Calculated properties

Within transition-state theory on RPBE//r2SCAN+rVV10, the reaction O-H* + O-B(NMe2)2* → (O)2B(NMe2)* + HNMe2 (later ligand exchange; following O-H* + B(NMe2)3 → O-B(NMe2)2* + HNMe2; the grafted B is bonded to one O of the surface) on OH-covered a-SiO₂ with 4.1 OH sites per nm² (1.45 nm² supercell) (remark: r2SCAN+rVV10 missed its lab check on barriers; one patch of a glass that a learned potential made) is found to have a log₁₀(k/s⁻¹) for barrier crossing at 100 °C of 2.4, a log₁₀(k/s⁻¹) for barrier crossing at 200 °C of 4.5, a log₁₀(k/s⁻¹) for barrier crossing at 300 °C of 5.9 and a log₁₀(k/s⁻¹) for barrier crossing at 400 °C of 6.9.